murdochite-type Mg₆MnO₈, neutral O vacancy (V_O) (5-fold site), 30-atom cell / HSE06 / average outward displacement of the defect's nearest neighbors 0.047 Å / largest displacement of a host atom 0.156 Å
Sc₂CoAl₃ [P6₃/mmc] / MACE-MPA-0 (machine-learned potential) / lowest zone-center optical phonon frequency (negative if imaginary) 72.62 cm^-1
TaNb₂AsP₂ [Imm2], neutral As self-interstitial (Asᵢ), 48-atom cell / PBEsol / theoretical energy of the lowest unoccupied state relative to the highest occupied state 0.000 eV
Zn2SeTe [Pmm2], Cl substituting for Se (site 2 of 2), 1 in 6 / HSE06 / theoretical largest energy gap near the Fermi level 1.325 eV / theoretical energy of the lowest unoccupied state relative to the highest occupied state 0.000 eV [measured: undoped ZnSe0.5Te0.5 (alloy, F-43m): band gap = 2.12 eV]